r²SCAN on r²SCAN+rVV10 geometries run on unsupported 6-cation-layer (111) slab cleaved from ferroelectric o-Hf0.5Zr0.5O2 (Pca21), P ∥ c, Hf/Zr layer-ordered, 1×2 supercell, passivated by 2 OH⁻ on the +P face and 2 H⁺ on the −P face, 2 Y_Hf + 1 V_O per 91 Å², dopants in the top cation layer of the −P face (remark: the same calculation in r2SCAN+rVV10 missed its lab check; includes a lasting rearrangement of the host) finished: segregation energy from the film's middle (negative if favorable) = -1.360 eV per Y
r²SCAN+rVV10 run on isolated slab of 6 cation layers cleaved from bulk Fm-3m fluorite CeO2 parallel to (111), bare 1×2 supercell of 102 Å² with 2 Y substituting for Ce and 1 O vacancy, dopants in cation layer 2 from the surface (remark: this method missed its lab check) finished: segregation energy from the film's middle (negative if favorable) = -0.120 eV per Y
PBEsol on r²SCAN+rVV10 geometries run on unsupported 6-cation-layer ZrO2 (001) slab cleaved from the monoclinic P21/c phase, dopants in the surface cation layer: 1 Y for Zr and 1 interstitial H in a bare 2×1 cell of 54 Å² (remark: the same calculation in r2SCAN+rVV10 missed its lab check) finished: segregation energy from the film's middle (negative if favorable) = -1.301 eV per Y